Simulation summary

crystal, space group, case, functional, remark, result
InGa6N4As3, R3m, -, HLE17, -, average DOS within approximately ±0.4 eV of the Fermi level 0.095 states/eV per atom
1T-VS2, -, -, DFT-LDA, -, average DOS within approximately ±0.2 eV of the Fermi level 0.735 states/eV per atom; average electron speed at the Fermi level 3.116 10⁵ m/s
C2H8N4O3, P21/c, -, r²SCAN+D3(BJ), -, min. H–1NN distance 0.979 Å; maximum first-shell H–neighbour separation r_max 1.031 Å
Na2CdSnCl6, R3, -, WC, -, reciprocal of the direction-averaged inverse hole effective mass 1.732 m0
AgCdHgBSe4, I-4, uniaxially strained by +3% along [100], evGW0@r²SCAN, -, calculated E_g^dir 0.605 eV
YGaN2, P3m1, -, DFT (PBEsol), -, cell volume per atom 15 Å³ per atom
YbMn2Pb2, I4/mmm, -, DFT (PBEsol), not the ground state; doubtful, average DOS within approximately ±0.2 eV of the Fermi level 0.810 states/eV per atom; spin polarization near the Fermi level -48.57 %
CrIr2, I4/mmm, -, rSCAN, -, average DOS within approximately ±0.4 eV of the Fermi level 0.925 states/eV per atom